Sn3Pd2 (space group P63/mmc), In-on-Pd substitution, site fraction 1/12; PET-MAD-S 1.6 (machine-learned potential); substitution energy: 1.13 eV